First-principles data

optB88-vdW//rev-vdW-DF2 run on surface reaction CH3CH2I* → C2H5* + I* over Ru(0001) at a Me-amd coverage of 3.1 per nm², 1.59 nm² cell, Me-amd: N,N'-dimethylacetamidinate (remark: the same calculation in rev-vdW-DF2 missed its lab check on clean surfaces' barriers; the clean surface's cell may differ in width) finished: ΔΔE_TS (covered − clean, each vs. gas phase) = 0.98 eV